Calculated properties

Crystal	System	Theory	Remark	Result
gaseous V(O)H2⁻	triplet, anion of: dihydridooxovanadium	B2GP-PLYP-D3(BJ)//ωB97X-D3(BJ)	the singlet is spin-contaminated, so the true gap is probably about twice this	ΔE_elec(singlet − triplet) 0.34 eV
gaseous Zr(OEt)⁺	triplet, cation of: ethoxozirconium	ωB97M-V//ωB97X-D3(BJ)	the singlet is spin-contaminated, so the true gap is probably about twice this	ΔE_elec(singlet − triplet) 0.17 eV
gaseous BMe(PH3)	name: methyl(phosphine)boron	ωB97M-V//ωB97X-D3(BJ)	a ground state's spin is unsure	ΔE_elec(singlet − triplet) 0.00 eV
gaseous Ir(acac)2⁺	triplet, cation of: bis(acetylacetonato)iridium	ωB97M-V//ωB97X-D3(BJ)	the singlet is spin-contaminated, so the true gap is probably about twice this	ΔE_elec(singlet − triplet) 0.19 eV
gaseous MoCp(NH2)2⁺	triplet, cation of: diamido(cyclopentadienyl)molybdenum	ωB97M-V//ωB97X-D3(BJ)	a ground state's spin is unsure	ΔE_elec(singlet − triplet) 0.09 eV
gaseous CCl⁻	triplet, anion of: chloromethylidyne radical	r2SCAN-D4//ωB97X-D3(BJ)	the singlet is spin-contaminated, so the true gap is probably about twice this	ΔE_elec(singlet − triplet) 0.33 eV
gaseous TiCl2I⁻	triplet, anion of: dichloroiodotitanium	ωB97M-V//ωB97X-D3(BJ)	the singlet is spin-contaminated, so the true gap is probably about twice this	ΔE_elec(singlet − triplet) 0.31 eV
gaseous Ge(vinyl)⁻	triplet, anion of: vinylgermanium	ωB97M-V//ωB97X-D3(BJ)	the singlet is spin-contaminated, so the true gap is probably about twice this	ΔE_elec(singlet − triplet) 0.20 eV
gaseous P(OH)2⁻	triplet, in loosely held pieces, anion of: dihydroxophosphorus	r2SCAN-D4//ωB97X-D3(BJ)	a ground state's spin is unsure	ΔE_elec(singlet − triplet) 0.40 eV
gaseous Sn(vinyl)⁻	triplet, anion of: vinyltin	PBE0-D3(BJ)//ωB97X-D3(BJ)	the singlet is spin-contaminated, so the true gap is probably about twice this	ΔE_elec(singlet − triplet) 0.21 eV
gaseous TiMe⁺	triplet, cation of: methyltitanium	B2GP-PLYP-D3(BJ)//ωB97X-D3(BJ)	the singlet is spin-contaminated, so the true gap is probably about twice this	ΔE_elec(singlet − triplet) 0.49 eV
gaseous VI2⁺	triplet, cation of: vanadium diiodide	B2GP-PLYP-D3(BJ)//ωB97X-D3(BJ)	the singlet is spin-contaminated, so the true gap is probably about twice this; spin-contaminated	ΔE_elec(singlet − triplet) 0.12 eV
gaseous BH(PH3)	name: hydrido(phosphine)boron	r2SCAN-D4//ωB97X-D3(BJ)	-	ΔE_elec(singlet − triplet) 0.33 eV
gaseous RuO3F⁻	triplet, anion of: fluorotrioxoruthenium	B2GP-PLYP-D3(BJ)//ωB97X-D3(BJ)	the singlet is spin-contaminated, so the true gap is probably about twice this	ΔE_elec(singlet − triplet) 0.44 eV
gaseous TaO⁺	triplet, cation of: tantalum monoxide	r2SCAN-D4//ωB97X-D3(BJ)	the singlet is spin-contaminated, so the true gap is probably about twice this	ΔE_elec(singlet − triplet) 0.17 eV
gaseous MoCl2(CO)2	name: dicarbonyldichloromolybdenum	ωB97M-V//ωB97X-D3(BJ)	the singlet is spin-contaminated, so the true gap is probably about twice this	ΔE_elec(singlet − triplet) 0.23 eV
gaseous WO(OMe)⁺	triplet, cation of: methoxooxotungsten	ωB97M-V//ωB97X-D3(BJ)	the singlet is spin-contaminated, so the true gap may differ much; a ground state's spin is unsure	ΔE_elec(singlet − triplet) 0.11 eV
gaseous Zr(OtBu)⁺	triplet, cation of: (tert-butoxo)zirconium	r2SCAN-D4//ωB97X-D3(BJ)	the singlet is spin-contaminated, so the true gap is probably about twice this	ΔE_elec(singlet − triplet) 0.21 eV
gaseous MoCl3(NEt2)	name: trichloro(diethylamido)molybdenum	B2GP-PLYP-D3(BJ)//ωB97X-D3(BJ)	the singlet is spin-contaminated, so the true gap is probably about twice this	ΔE_elec(singlet − triplet) 0.30 eV
gaseous ZrCpCl	name: chloro(cyclopentadienyl)zirconium	ωB97M-V//ωB97X-D3(BJ)	the singlet is spin-contaminated, so the true gap is probably about twice this	ΔE_elec(singlet − triplet) 0.10 eV
gaseous NbBr3	name: niobium tribromide	r2SCAN-D4//ωB97X-D3(BJ)	the singlet is spin-contaminated, so the true gap is probably about twice this	ΔE_elec(singlet − triplet) 0.20 eV
gaseous PS⁻	triplet, anion of: phosphorus monosulfide	r2SCAN-D4//ωB97X-D3(BJ)	the singlet is spin-contaminated, so the true gap is probably about twice this	ΔE_elec(singlet − triplet) 0.22 eV
gaseous RuOBr3⁺	triplet, cation of: tribromooxoruthenium	r2SCAN-D4//ωB97X-D3(BJ)	the singlet is spin-contaminated, so the true gap is probably about twice this	ΔE_elec(singlet − triplet) 0.20 eV
gaseous PbMe⁻	triplet, anion of: methyllead	ωB97M-V//ωB97X-D3(BJ)	the singlet is spin-contaminated, so the true gap is probably about twice this	ΔE_elec(singlet − triplet) 0.17 eV
gaseous NbS2⁻	triplet, anion of: niobium disulfide	PBE0-D3(BJ)//ωB97X-D3(BJ)	the singlet is spin-contaminated, so the true gap is probably about twice this	ΔE_elec(singlet − triplet) 0.17 eV
gaseous Sn(OEt)⁻	triplet, anion of: ethoxotin	ωB97M-V//ωB97X-D3(BJ)	the singlet is spin-contaminated, so the true gap is probably about twice this	ΔE_elec(singlet − triplet) 0.17 eV
gaseous MoCl(CO)3⁺	triplet, cation of: tricarbonylchloromolybdenum	r2SCAN-D4//ωB97X-D3(BJ)	-	ΔE_elec(singlet − triplet) 0.19 eV; Eel(quintet) − Eel(triplet) 0.62 eV
gaseous Si(SiH3)⁻	triplet, anion of: (silyl)silicon	PBE0-D3(BJ)//ωB97X-D3(BJ)	the singlet is spin-contaminated, so the true gap is probably about twice this	ΔE_elec(singlet − triplet) 0.22 eV
gaseous TaS⁺	triplet, cation of: tantalum monosulfide	r2SCAN-D4//ωB97X-D3(BJ)	the singlet is spin-contaminated, so the true gap is probably about twice this; a ground state's spin is unsure	ΔE_elec(singlet − triplet) 0.14 eV
gaseous VI3	name: vanadium triiodide	B2GP-PLYP-D3(BJ)//ωB97X-D3(BJ)	the singlet is spin-contaminated, so the true gap is probably about twice this; an electronic state is unsure	ΔE_elec(singlet − triplet) 0.34 eV
gaseous Zr(MeCp)(OMe)	name: methoxo(methylcyclopentadienyl)zirconium	B2GP-PLYP-D3(BJ)//ωB97X-D3(BJ)	the singlet is spin-contaminated, so the true gap is probably about twice this	ΔE_elec(singlet − triplet) 0.14 eV
gaseous AuS⁺	triplet, cation of: gold monosulfide	ωB97M-V//ωB97X-D3(BJ)	the singlet is spin-contaminated, so the true gap is probably about twice this	ΔE_elec(singlet − triplet) 0.41 eV